First-principles data

compound  space group  system  theory  remark  result
bare W(110)  -  MoCl5 adsorbed on a full inhibitor layer of diethyl sulfide (bound by Et2S → C2H5S* + C2H5*; 2.7 per nm²), 1.48 nm² cell  r2SCAN+rVV10  not checked against measurements; the inhibitors move aside, over an unknown barrier  E_ads of the molecule (negative = bound) -3.96 eV
tetragonal P42/nmc Hf0.5Zr0.5O2 co-doped with La on 3.12% of cation sites and F on 1.56% of anion sites  -  stress-free, one quasi-random Zr16Hf15LaO63F cell  r2SCAN+rVV10  -  mean BEC of La 4.21 e; mean BEC of Hf 5.30 e; mean BEC of Zr 5.39 e; mean BEC of O -2.67 e; mean BEC of F -1.62 e
otherwise bare Si(001)-(2×1)  -  reaction SiH2* → SiH* + H* (decomposition of an adsorbed fragment; the group's H moves to a surface Si atom that is two bonds from its site) bridging the two atoms of one dimer (Si and Si), 2.36 nm² cell  r2SCAN+rVV10  the path was followed in a higher electronic state  formed H-Si bond length in the final state (FS) 1.49 Å
SiHF adsorbed on Si-terminated MnP-type RhSi(011) (axes b < a < c)  -  -  RPBE//rev-vdW-DF2  the same calculation in rev-vdW-DF2 missed its lab check  formation energy referenced to gas-phase HF, SiH4 and H2 -1.61 eV
polar Pca2₁ phase of HfO2 with 6.25 cat.% Ni and compensating vacancies on 3.12% of O sites  -  stress-free, one quasi-random Hf30Ni2O62 cell, lowest unconstrained path found for polarization reversal in 32 formula units  DFT-PBEsol  not checked against measurements; a structure wasn't relaxed in its final electronic state; an electronic state is unsure  ferroelectric switching barrier 29.1 meV per formula unit
monoclinic HfO2  -  Hg replacing Hf, net spin 1 μB at charge -3 and 0 μB at charge -4, in a metastable form at charge -3  HISS + one-dimensional multiphonon theory with HSE06 coupling  one charge is never the lowest (negative U); it has rearranged away from the named sites; the repulsion is overstated; such values missed their lab check badly, and real capture can be far faster  electron trapping cross-section at 300 K, direct multiphonon mechanism, trap charge -3 before capture 4.7e-21 cm²
F_Si defect 2.8 Å beneath the Si/Ti-terminated (131) surface of C54 TiSi2  -  axes a < b < c  RPBE on rescaled rev-vdW-DF2 geometries  the same calculation in rev-vdW-DF2 missed its lab check on pure metals  ΔE for host + HF(g) → host with F replacing one Si + ½ H2(g) + Si(s) 2.19 eV; segregation energy relative to the equivalent site 4.6 Å below the surface (negative if this site is favored) -0.05 eV
hydrogen-occupied oxygen vacancy (one H) in a-In-Ga-Zn-O, metal atomic ratio In:Ga:Zn = 3:1:2  -  charge +1, with H bonded to Ga at 1.71 Å, In at 1.97 Å, and 2.44 Å from the nearest O  DFT-r2SCAN  a learned potential made the glass; this method's wavenumbers just missed their lab check  highest harmonic wavenumber of H 1386 cm-1; Bader atomic charge of H -0.47 e
Y,Ga-codoped polar orthorhombic (Pca2_1) Hf0.5Zr0.5O2 with Y on 3.12% and Ga on 3.12% of the cation sites and compensating vacancies on 1.56% of the O sites  -  stress-free, one quasi-random Hf15Zr15YGaO63 cell  HSE06 on r2SCAN+rVV10 geometries  not checked against measurements  calculated electronic band gap (counting any defect levels) 5.1 eV
the gas-phase dissociative ionization e⁻ + PGMEA → CH3OCH2C(CH3)OC(O)CH3 + H⁺ + 2 e⁻  -  parent molecule: 1-methoxy-2-propyl acetate  B2GP-PLYP-D3(BJ)//ωB97X-D3(BJ)  this method's mean absolute error is over its lab check's limit  thermochemical threshold at 0 K 17.69 eV
β-Si3N4  P63/m  Au on Si's site, charge +1, spin 1, about C1 symmetry, nucleus: Si with 4 N at 1.70 to 1.76 Å, 1.76 Å from the atom with the most spin  DFT-HSE06  the isotropic part lacks core polarization  smallest-magnitude principal value of the ²⁹Si hyperfine tensor 5.98 MHz; middle principal silicon-29 HFC value by magnitude 6.71 MHz; ²⁹Si HF tensor principal value Aii (largest in magnitude) 6.99 MHz
wurtzite GaN alloyed with Y at 25% of the cation sites  -  stress-free, one quasi-random Ga36Y12N48 cell  DFT-PBEsol  the same calculation in r2SCAN+rVV10 missed its lab check  ordinary component of the high-frequency dielectric tensor, E ⊥ c 6.43; ion-clamped dielectric constant parallel to c 6.52
co-substituted Y_Al–O_N pair at the 180° (11-20) DW in wurtzite-phase AlN  -  the armchair inversion boundary, charge +1, defect at (0.333, 0.667, 0) and (-0.333, 0.333, 0) of the non-polar parent's cell, one defect per 107 Å² of wall, wall moving held flat  HSE06 on r2SCAN+rVV10 geometries  not checked against measurements  domain-wall propagation barrier in the absence of the defect, at equal wall area 2.017 eV
a-InGaZnO (In:Ga:Zn = 3:1:1)  -  O atom (bonded to 2 In and 1 Ga; 3.51 Å from the defect) at an O vacancy holding one H (charge +1; as H on metal; the missing O was bonded to 3 In; nearest metals In at 2.1 Å, In at 2.1 Å, In at 2.1 Å, Ga at 3.5 Å and In at 3.8 Å)  HSE06 on r2SCAN geometries  such values missed their lab check; a learned potential made the glass  nuclear quadrupole coupling constant C_Q of ¹⁷O 4.52 MHz
2-atom Ru cluster on TiN(111), with a full layer of O in the places of the next N, and H on one O in three  -  lowest heaped or upright form  r2SCAN+rVV10  an idealized termination  r_min(Ru-Ru) within the cluster 2.10 Å; minimum distance to surface O atoms 2.06 Å; Σq_Bader over the cluster atoms 0.31 e; cluster-projected net spin moment, Hirshfeld scheme 2.1 μ_B; E_adh (vs. isolated cluster at its as-adsorbed geometry, positive if bound) 1.88 eV
a free-standing (110) film of 8 cation layers cut from rutile (P42/mnm) SnO2  -  bare  r2SCAN+rVV10  not checked against measurements  average bond distance in metal layer 1 counting inward from the surface (mean of top and bottom) 2.051 Å; average bond distance in metal layer 2 counting inward from the surface (mean of top and bottom) 2.061 Å; average bond distance in metal layer 3 counting inward from the surface (mean of top and bottom) 2.061 Å; average bond distance in metal layer 4 counting inward from the surface (mean of top and bottom) 2.061 Å
a-InGaZnO (In:Ga:Zn = 4:1:1)  -  Zn atom (neighbours O at 1.86, 1.93, 1.97 and 2.24 Å; nearest metal Zn at 2.99 Å; 4.04 Å from the defect) at interstitial H (charge 0; as H on metal; nearest metals Zn at 1.8 Å, Zn at 2.3 Å, Zn at 2.3 Å, Ga at 2.3 Å and Ga at 2.5 Å)  HSE06 on r2SCAN geometries  a learned potential made the glass; the structure isn't a minimum in HSE06; this form is never the stable one in HSE06  site-projected s spin magnetisation (PAW sphere) 0.000 electrons; atomic p spin population (PAW sphere) 0.004 electrons; d component of the site-projected spin magnetisation (PAW sphere) 0.006 electrons
interstitial Cu atom in densified a-SiO2  -  charge +1, Fermi level at mid-gap, mean over cells' lowest sites  r2SCAN+rVV10 on r2SCAN geometries  not checked against measurements; the glass is a bond-switching model  formation energy with μ_Cu = E(bulk Cu) 1.86 eV; solution energy referenced to the isolated Cu atom -2.27 eV
alpha-Al2O3  R-3c  Ru replacing Al, net spin 0 μB at charge -1 and 1 μB at charge -2  DFT-r2SCAN  one charge is never the lowest (negative U); from an extrapolated curve; such values missed their lab check  relaxation energy in charge state -2, from the equilibrium geometry of charge state -1 1.59 eV; Huang–Rhys S of the final charge state -2 after a vertical transition at the geometry of charge state -1 25
hydroxylated m-ZrO2(-111) with 4.5 × 10¹⁴ bridging OH/cm²  -  reaction [C4H10O3P]H* + Ru(EtCp)2 → [C4H10O3P]Ru(EtCp)* + EtCpH (Ru(EtCp)2 = bis(ethylcyclopentadienyl)ruthenium) at a full inhibitor layer of butylphosphonic acid (bound by BuPO3H2 + OH* → PC4H10O3* + H2O; 4.5 per nm²), less one molecule per cell,, 1.33 nm² cell, gas at 10 Pa  transition-state theory on rev-vdW-DF2//r2SCAN+rVV10  not checked against measurements; from a constrained structure, not a true saddle; the reference layer relaxed to a lower form; with estimated vibrations  log10 of the net turnover frequency in s⁻¹ at 150 °C, neglecting competing reactions -25.9; log10 of the net turnover frequency in s⁻¹ at 250 °C, neglecting competing reactions -21.3; log10 of the net turnover frequency in s⁻¹ at 350 °C, neglecting competing reactions -18.2
amorphous SiO2 with 4.1 OH per nm²  -  reaction O-H* + SiMe3(NMe2) → O-SiMe3* + HNMe2 (SiMe3(NMe2) = (dimethylamino)trimethylsilane), 1.45 nm² cell  ωB97M-V//r2SCAN+rVV10  not checked against measurements; one patch of a glass that a learned potential made; the slab has a lower form  ΔE, separated reactants → adsorbed products -1.50 eV; reaction energy including product desorption, relative to the separated reactants -0.94 eV; energy of the separated products relative to the separated reactants, with surface annealing -1.05 eV; gaseous product desorption energy 0.56 eV
Mo  Im-3m  randomly placed interstitial B atoms, 6.0 per 100 lattice sites  LDA on PBEsol geometries  -  electronic density of states at the Fermi energy, N(EF) 0.67 states/(eV atom)
bare Ru(0001) slab  -  reaction [C5H14NSi]* + Ru(EtCp)2 → EtCp* + [C5H14NSi]Ru(EtCp)* (Ru(EtCp)2 = bis(ethylcyclopentadienyl)ruthenium) at a full inhibitor layer of (dimethylamino)trimethylsilane (bound by SiMe3(NMe2) → SiC5H14N* + ½ H2; 1.9 per nm²), 1.57 nm² cell, gas at 10 Pa  transition-state theory on r2SCAN+rVV10  not checked against measurements; from a constrained structure, not a true saddle; with estimated vibrations  log10 of the prefactor of the reaction from the adsorbed state in s⁻¹ at 250 °C 12.7; common logarithm of the forward reaction rate coefficient (per second, from the adsorbed state) at 250 °C -33.6
displacement of 2 H2O from aqueous [Ru(C2H8N2)(H2O)4]³⁺ by one C2H8N2 to form [Ru(C2H8N2)2(H2O)2]³⁺  -  ligand, in any protonation state: ethylenediamine  r2SCAN-D4/SMD//B3LYP-D4 with no outer waters  the same calculation in ωB97M-V/SMD missed its lab check; the method's mean absolute error on like measurements is 8.8 log units  binding constant expressed as log10 K at 25 °C 23.6
H2O2 adsorbed on chlorinated rutile TiO2(110) with 2.6 terminal and 2.6 bridging Cl per nm²  -  coverage 0.87 per nm², reacted: split into OH (on Ti) and OH (on Cl), 1 O-O bond opened  ωB97M-V//r2SCAN+rVV10  not checked against measurements; depends on the slab's thickness; other products may be lower  adsorption energy with surface reaction, referenced to the gas-phase molecule (exothermic negative) -2.13 eV
gas-phase reaction BiH2(NMe2) → BiH + HNMe2  -  -  PBE0-D3(BJ)  -  transition-state imaginary wavenumber (magnitude) 1395 cm-1; Bi-H distance of the breaking bond at the TS 1.862 Å; Bi-N distance of the breaking bond at the TS 2.288 Å; N···H separation in the TS structure for the nascent bond 1.562 Å
isolated Cu adatom on Cu(100) with 0.25 ML of Ir substituted into the surface layer  -  -  r2SCAN+rVV10  this method missed its lab check on metal adatoms; the adatom is partly embedded, or the surface buckles under it; the added element's arrangement is assumed  adsorption energy relative to the free atom (negative = bound) -3.993 eV
a-InGaZnO (In:Ga:Zn = 2:1:1)  -  Zn atom (neighbours O at 1.95, 1.99 and 2.07 Å; H at 1.61 Å; nearest metal Zn at 2.79 Å; 1.61 Å from the defect) at interstitial H (charge -1; as H on metal; nearest metals Zn at 1.6 Å, In at 2.1 Å, Ga at 2.7 Å, Zn at 2.8 Å and In at 3.2 Å)  HSE06 ΔSCF on r2SCAN geometries  not checked against measurements; a learned potential made the glass; usually not the lowest form at this charge; without the cell's charged background, about 0.2 eV higher per unit of positive charge  Zn 2p XPS binding energy shift vs. the mean over Zn atoms in the defect-free film -0.07 eV
4H-SiC  -  Br replacing C, 4H polytype, hexagonal (h) C site, charge +3, no free-carrier scattering, averaged over directions  PBEsol (partly with r2SCAN force constants) + T-matrix and Boltzmann transport  the same calculation in r2SCAN missed its lab check on dopants that give free carriers; the defect's scattering is probably a little low; from a small supercell, whose images affect the defect strongly  lattice thermal conductivity (LTC) with 1 × 10^17 defects/cm^3 at T = 300 K 421 W/m·K; κph (T = 300 K, n_def = 1 × 10¹⁸ cm⁻³) 392 W/m·K; phonon contribution to the thermal conductivity at 300 K with 1 × 10¹⁹ defects per cm³ 297 W/m·K; phonon thermal conductivity at 300 K and a defect density of 1 × 10²⁰ cm⁻³ 155 W/m·K
amorphous indium gallium oxide with an atomic In:Ga ratio of 1:2  -  In atom (bonded to 6 O at 2.04 to 2.40 Å), defect-free, quenched sample 2  HSE06 on r2SCAN geometries  such values missed their lab check, which had only other elements; a learned potential made the glass  ¹¹⁵In nuclear quadrupole coupling constant (C_Q) -303 MHz
RuCl(CO) on Al-terminated RuAl(100) with 5.6 C atoms per nm² preadsorbed  -  1.07 nm² cell  rev-vdW-DF2  the surface itself rearranges; the layer rearranges into a higher form than its reference, and a lower one may exist  nearest-neighbour Ru_ads–Al_surf distance 2.41 Å; nearest-neighbour C_ads–Al_surf distance 2.47 Å; nearest-neighbour O_ads–Al_surf distance 1.88 Å; nearest-neighbour Cl_ads–Al_surf distance 2.31 Å; Ru-C bond length of the adsorbed species 1.80 Å; C-O bond length of the adsorbed species 1.25 Å
amorphous InGaZnO4 generated with a cooling rate of 3 K/ps  -  Ga atom (neighbours O at 1.79, 1.80 and 1.87 Å; nearest metal Zn at 2.87 Å; 1.6 Å from the defect) with the most spin in its sphere at an O vacancy (charge +1; the missing O was bonded to 2 In, 1 Ga and 1 Zn; nearest metals Ga at 1.6 Å, Zn at 2.0 Å, In at 2.1 Å, In at 2.5 Å and Zn at 3.3 Å)  DFT-r2SCAN  a learned potential made the glass; this form is never the stable one in HSE06  site-projected s spin magnetisation (PAW sphere) 0.030 electrons; atomic p spin population (PAW sphere) 0.070 electrons; d component of the site-projected spin magnetisation (PAW sphere) 0.015 electrons